Simulation summary

* intermediate in the aqueous cleavage of the Si-Si bond of SiH3-SiH3 (a cluster model of silicon) by HF2⁻, no further explicit waters, etchant at 1 mol/L, associative path; at this point: adduct: ωB97M-V/SMD//B3LYP-D4 Si-Si Wiberg bond order (bond to the leaving group) 0.96, charge of the central Si in Knizia's intrinsic atomic orbital scheme 0.70 e, IAO charge on the leaving Si 0.33 e, WBI of the newly formed Si–F bond 0.38
* AlN:Y (33.3 cat%), layered hexagonal structure with the layers fixed flat, epitaxially strained to the (0001) plane of the wurtzite phase at -1% biaxial strain, single Al₃₂Y₁₆N₄₈ SQS: DFT-PBEsol (remark: not checked against measurements) a 3.317 angstrom, unit-cell parameter c 4.946 angstrom
* m-HfO₂(1̄11) (clean), reaction SiCl3* → SiCl2* + Cl* (further dissociation; following Si2Cl6 → SiCl3* + SiCl3*; the grafted Si is bonded to one O of the surface; SiCl3 = trichlorosilyl), slab model with a 1.31 nm² lateral cell: HSE06-D3(BJ)//r²SCAN+rVV10 (remark: not checked against measurements) Ea 0.80 eV, activation energy of the reverse reaction 0.84 eV
* initially bare rutile TiO2(110), after adsorbing 7.8 HBr per nm², 1.15 nm² cell: rev-vdW-DF2//r²SCAN+rVV10 (remark: a rebuilt layer, which a real surface needn't reach; sensitive to the slab's thickness) vacuum-level shift ΔE_vac from the unmodified surface, with the slab-interior potential as reference 1.19 eV
* monoclinic ZrO2 (P21/c), F on O's site next to Ga on Zr's site, charge 0, on the O site with 3 Zr at 2.05 to 2.16 Å, atom: Zr with 6 O at 2.04 to 2.25 Å and 1 F at 2.19 Å, 2.2 Å from the defect: DFT-r2SCAN Zr Bader charge q (ground state) 2.68 e, Δq_Bader(Zr) relative to the pristine bulk 0.01 e
* a-In-Ga-O (cation ratio In:Ga = 1:5), Ga atom (with a share of the trapped electrons; neighbours O at 1.88, 1.89 and 1.96 Å; nearest metal Ga at 2.41 Å; 2.7 Å from the defect) at interstitial H (charge -1; as a hydroxyl; nearest metals Ga at 2.3 Å, Ga at 2.5 Å, Ga at 2.6 Å, Ga at 2.7 Å and Ga at 2.7 Å): HSE06 on r²SCAN geometries (remark: such values missed their lab check; a learned potential made the glass; metals trap two of the electrons, and in HSE06 such forms are almost never as stable as charge +1; includes a lasting rearrangement of the glass) ⁷¹Ga quadrupolar coupling constant C_Q -31.8 MHz, η (EFG) 0.25
* a-In-Zn-O (cation ratio In:Zn = 5:1), In atom (bonded to 5 O at 2.05 to 2.47 Å), pristine, quenched model 7: DFT-r2SCAN (remark: such values missed their lab check, which had only other elements; a learned potential made the glass) ¹¹⁵In C_Q 258 MHz, η (EFG) 0.38
* Ti₂CN (I4₁/amd), Cl interstitial (Clᵢ), another low site, Cl takes a site of N and pushes that atom out, Cl next to 6 Ti and 7 C and 4 N, one N atom moved from its own site to a site of C, host C displaced off the lattice sites, 0.03 Å from the nearest ideal N site: DFT-r2SCAN Cl LVM energy (lowest of 3 modes, fixed host) 40 meV, intermediate ħω of the three localized Cl modes in a rigid host lattice 42 meV, highest Cl vibrational frequency ħω in the rigid-lattice approximation 44 meV